DFT results

Crystal  Space group  Method  Real part ε_1 of the complex permittivity for 633 nm light  ε_2 at 633 nm
MgCu2Zn2  R-3m, No. 166  r2SCAN  -1.1  16
Pd6Zn5Al  Immm, No. 71  r2SCAN  -7.3  8.4
TbPd2Si2  I4/mmm  r2SCAN  -5.5  12
Hf3Pd2Si4  C2/m  r2SCAN  2.5  21
Y5MgRu4  P4/mmm, No. 123  r2SCAN  -3.5  13
In3Sn4  I4/mmm, No. 139  r2SCAN  -42  24
Hf3Pt12Al  P4/mmm, No. 123  r2SCAN  18  39
BaCaIrGa  R3m, No. 160  r2SCAN+rVV10  -3.4  12
CaPdSn3  I4mm, No. 107  r2SCAN  0.38  27
YCu4ZnGa2  R-3m, No. 166  r2SCAN  -13  9.6
TiIrAu  Cmcm, No. 63  r2SCAN  9.4  28
YPd6Ge  P4/mmm, No. 123  r2SCAN  4.8  29
Mg3InGa3  C2/m, No. 12  r2SCAN  -14  39
Y2CoRh  P4/mmm, No. 123  r2SCAN  2.1  15
Pd6In2B  Fm-3m, No. 225  r2SCAN  -12  19
La6CoNiAg2  R-3, No. 148  r2SCAN  -6.2  15